Simulation summary

At the r2SCAN+rVV10 level, V(NEtMe)4 adsorbed on hydroxylated α-Al2O3(0001), with 15.3 bridging OH per nm² (molecular adsorption, coverage 0.73 nm⁻²) shows a minimum nonbonded H(ads)···O(surf) distance of 2.39 Å and a largest V-N bond length change upon adsorption of 0.016 Å.

At the r2SCAN+rVV10 level, MeOH adsorbed on bare α-quartz SiO2(0001), closed by siloxane bridges (molecular adsorption, coverage 0.70 nm⁻²) shows a minimum nonbonded H(ads)···O(surf) distance of 2.33 Å, a largest C-O bond length change upon adsorption of -0.004 Å, a largest C-H bond length change upon adsorption of 0.002 Å and a largest O-H bond length change upon adsorption of 0.001 Å.